{"formula": "(101)-oriented HfWRe2N6 surface", "sg": "No. 63", "xc": "r²SCAN", "remark": "may be polar", "surface energy σ [J/m^2]": 2.50}
{"formula": "TlBaLaSi3O9", "sg": "P-1", "xc": "r²SCAN", "volume [Å³ per atom]": 15.2}
{"formula": "TaNb4C4N", "sg": "No. 12", "xc": "isotropic Eliashberg theory in r²SCAN", "T_c (isotropic Migdal–Eliashberg) [K]": 17.5}
{"formula": "(0001)-oriented AlB2-type ScB2 surface", "xc": "r²SCAN", "surface energy σ [J/m^2]": 3.44}